spodiosite-type Ca2(AsO4)Cl | DFT-r2SCAN | EFG V_zz (As) 3.32 ×10²¹ V/m² | electric field gradient asymmetry η at the arsenic nucleus 0.11 | abs(C_Q) for As 25.0 MHz | highest NQR transition frequency for As 12.5 MHz | EFG V_zz (Cl) -4.63 ×10²¹ V/m² | electric field gradient asymmetry η at the chlorine nucleus 0.24
intermetallic LaRuGa2 [Pnma, #62] | DFT-r2SCAN | EFG V_zz (La) 8.06 ×10²¹ V/m² | electric field gradient asymmetry η at the lanthanum nucleus 0.98 | abs(C_Q) for La 40.1 MHz | highest NQR transition frequency for La 7.71 MHz | EFG V_zz (Ru) 5.69 ×10²¹ V/m² | electric field gradient asymmetry η at the ruthenium nucleus 0.38
ScPS4 [P-1, #2] | r2SCAN+rVV10 | EFG V_zz (Sc) 1.68 ×10²¹ V/m² | electric field gradient asymmetry η at the scandium nucleus 0.89 | abs(C_Q) for Sc 8.96 MHz | highest NQR transition frequency for Sc 1.76 MHz | EFG V_zz (P) -1.64 ×10²¹ V/m² | electric field gradient asymmetry η at the phosphorus nucleus 0.14
Cs2KZn2F7 (cesium potassium zinc fluoride) [I4/mmm, #139] | DFT-r2SCAN | EFG V_zz (Cs) 3.67 ×10²¹ V/m² | electric field gradient asymmetry η at the cesium nucleus 0.00 | abs(C_Q) for Cs 0.304 MHz | highest NQR transition frequency for Cs 0.065 MHz | EFG V_zz (K) -0.025 ×10²¹ V/m² | electric field gradient asymmetry η at the potassium nucleus 0.00